DFT results

Formula	Space group	System	Theory	Cell volume per atom [Å³ per atom]
Ba3Ti2SnO9	Amm2	+1.6% uniaxial strain along [001]	SevenNet-l3i5 (machine-learned potential)	13.8
beta-cobalt aluminide	-	at 3 GPa	PW91	11.4